Calculations on monoclinic sodium indium tin chloride NaInSnCl4 in P2_1/m with r2SCAN+rVV10 yield a formation energy of -1.32 eV per atom.
Calculations on cubic SrMg intermetallic in Pm-3m with DFT-r2SCAN yield a formation energy of -0.05 eV per atom.
With DFT-r2SCAN, we obtain for monoclinic sodium manganese plutonium sulfide Na3MnPu2S6 in C2/m a formation energy of -1.67 eV per atom.
Calculations on monoclinic rubidium neodymium yttrium sulfide Rb3NdY2S6 in C2/m with r2SCAN+rVV10 yield a formation energy of -2.16 eV per atom.
With r2SCAN+rVV10, we obtain for monoclinic C10H9BrO3 in P2_1 a formation energy of -0.21 eV per atom.
Calculations on orthorhombic SrRhSn4 intermetallic in Cmcm with DFT-r2SCAN yield a formation energy of -0.47 eV per atom.
Calculations on trigonal lithium calcium uranium bromide LiCaUBr6 in P-31c with r2SCAN+U yield a formation energy of -1.93 eV per atom.
Calculations on monoclinic copper manganese oxide CuMn4O8 in C2/m with r2SCAN+U yield a formation energy of -1.70 eV per atom.
With DFT-r2SCAN, we obtain for tetragonal Ti4PdAg intermetallic in P4/mmm a formation energy of -0.24 eV per atom.
With DFT-r2SCAN, we obtain for orthorhombic LaAuZn2 intermetallic in Amm2 a formation energy of -0.53 eV per atom.
Calculations on monoclinic C14H10Br2Cu2N4 in P2_1/c with r2SCAN+rVV10 yield a formation energy of 0.02 eV per atom.
With DFT-r2SCAN, we obtain for Bi2ZnPdO6 in R3 a formation energy of -1.10 eV per atom.